{"formula": "Ca2Cu3AlGe4", "sg": "P-4m2, #115", "xc": "MACE-MPA-0 (machine-learned potential)", "Voigt–Reuss–Hill shear modulus [GPa]": 34.82, "aggregate Young's modulus Y (VRH) [GPa]": 90.29, "elastic tensor component C11 [GPa]": 117.0, "elastic tensor component C12 [GPa]": 40.62, "elastic tensor component C13 [GPa]": 55.80, "elastic tensor component C33 [GPa]": 131.6}
{"formula": "Au2Ga2Sb", "sg": "P63/mmc", "case": "neutral Au-on-Sb antisite, 30-atom cell", "xc": "GGA-PBEsol", "N(E) within ~0.4 eV of EF [states/eV per atom]": 0.349}
{"formula": "scandium dioxide", "sg": "C2/m, #12", "case": "point defect Se_O (next to 4 Sc), 1 in every 16 substituted", "xc": "HSE", "length of lattice vector a [Å]": 6.993, "unit-cell parameter b [Å]": 3.397, "lattice parameter c [Å]": 5.823, "⟨d⟩ from the doped site to its 4 NNs [Å]": 2.493, "change in cell volume per atom [%]": 9.767}
{"formula": "NbSi", "sg": "P2_13, #198", "xc": "r²SCAN", "N(E) within ~0.2 eV of EF [states/eV per atom]": 0.450}
{"formula": "Rh2Pt", "sg": "I4/mmm", "case": "neutral Pt-on-Rh antisite, 27-atom cell", "xc": "DFT-LDA", "N(E) within ~0.4 eV of EF [states/eV per atom]": 1.554}
{"formula": "Cd5Zn5S8Se2", "sg": "Cm, #8", "case": "point defect V_S⁰ (site 4 of 8), relative to the pure elements, supercell of 40 atoms", "xc": "r²SCAN+rVV10", "remark": "doubtful: it includes the strain energy of another functional's geometry", "E_f [eV]": 3.07}
{"formula": "MgHg2S3", "sg": "Cm, #8", "xc": "r²SCAN+rVV10+SOC", "average volume per atom [Å3/atom]": 24.3}
{"formula": "Ca4Ir4Ga2SiGe", "sg": "I4mm, #107", "xc": "GGA-PBEsol", "B0 [GPa]": 76}
{"formula": "Cd3Se2Te", "sg": "P31m", "case": "Sb substituting for Cd (next to 4 Se), 1 in 18", "xc": "r²SCAN", "total spin magnetic moment of the cell [μB]": 1, "largest local spin magnetic moment μ_spin [μB]": 0.319}
{"formula": "MnFe3PtNi3", "sg": "Cm, #8", "xc": "r²SCAN", "remark": "not the ground state; doubtful", "average volume per atom [Å3/atom]": 12.3}
{"formula": "MgSn2As2 (11-20) surface", "sg": "R-3m, #166", "case": "t_film = 8.1 Å", "xc": "HSE", "remark": "doubtful: this k-mesh is coarse for a metal", "CBM depth below vacuum [eV]": 4.40}
{"formula": "Hf2SSe3", "sg": "Pmn2_1, #31", "case": "ultrathin sheet, N = 3 layers", "xc": "HSE06+D3", "cleavage energy Ecl [J/m2]": 0.24}
{"formula": "Hg3Zn4S7", "sg": "I-4m2, #119", "case": "point defect Hg_Zn⁰ (site 2 of 2), relative to the pure elements, supercell of 28 atoms", "xc": "GGA-PBEsol", "E_f [eV]": 1.31}
{"formula": "LaZnGa3 (001) surface", "sg": "P2_1/m, #11", "case": "t_film = 5.7 Å", "xc": "HSE", "N(E) within ~0.2 eV of EF [states/eV per atom]": 0.259}
{"formula": "CaAg2Si2", "sg": "Fmmm, #69", "xc": "r²SCAN", "average volume per atom [Å3/atom]": 19.0}
{"formula": "fergusonite LaNbO4", "sg": "C2/c", "case": "(110) surface, 4.9 Å film", "xc": "GGA-PBEsol", "CBM depth below vacuum [eV]": 2.77}
{"formula": "B3N2As", "sg": "P3m1", "case": "neutral B vacancy (site 3 of 6), 48-atom cell", "xc": "r²SCAN+rVV10", "N(E) within ~0.4 eV of EF [states/eV per atom]": 0.045}
{"formula": "CdAs2", "sg": "I4122", "case": "W substituting for Cd, 1 in 8", "xc": "PBEsol+SOC", "remark": "doubtful: the moment doesn't fit the electron count, so bands are partly filled on this k-mesh", "total spin magnetic moment of the cell [μB]": 1.091, "largest local spin magnetic moment μ_spin [μB]": 0.682, "maximum absolute site-resolved orbital moment m_orb [μB]": 0.049}
{"formula": "Ba3InS4Cl", "sg": "I4/mcm, #140", "case": "point defect V_In⁰, cell size N_atoms = 36", "xc": "GGA-PBEsol", "total spin magnetic moment of the cell [μB]": 1, "largest local spin magnetic moment μ_spin [μB]": 0.403}
{"formula": "Mo2Ru5Co", "sg": "P4/mmm, #123", "xc": "GGA-PBEsol", "N(E) within ~0.4 eV of EF [states/eV per atom]": 0.951}
{"formula": "Zr6NO", "sg": "P-31c", "case": "neutral N vacancy, 32-atom cell, from the pure elements", "xc": "SevenNet-0 (machine-learned potential)", "E_f [eV]": 3.95}
{"formula": "Sc2CoSiGe (010) surface", "sg": "C2/m, #12", "case": "t_film = 5.9 Å", "xc": "r²SCAN+rVV10", "work function [eV]": 4.09}
{"formula": "V2WSi2", "sg": "P4/mbm", "xc": "r²SCAN", "formation enthalpy [eV per atom]": -0.40}
{"formula": "Cd2CuP2O8", "sg": "P-1, #2", "xc": "DFT-LDA", "net magnetization [Bohr magnetons per atom]": 0.00}